compound & symmetry & case & theory & result \\
\hline
carbon diselenide & P42/mnm, No. 136 & sheared by +0.75% between the [110] and [001] axes & HSE06+D3 & calculated band gap 3.26 eV \\
In2AlB2N5 & R3m, No. 160 & - & PET-OMat-S (machine-learned potential) & volume per atom 10.7 Å^3/atom \\